Computed values

With vdW-DF-C09, we obtain for tetragonal AuNiV2 in #123 a density of states within about 0.4 eV of the Fermi level of 1.047 states/eV per atom. Calculations on triclinic Ca3Sr2Zn2 in #2 with DFT (PBEsol) yield a density of states within about 0.4 eV of the Fermi level of 1.199 states/eV per atom.